DFT results

- hexagonal rhodium monoboride: LAK electronic density of states near the Fermi level (within about 0.2 eV) 0.124 states/eV per atom
- PtMg2 (Fm-3m): SCAN electronic density of states near the Fermi level (within about 0.2 eV) 0.278 states/eV per atom, average electron speed at the Fermi level 9.911 10⁵ m/s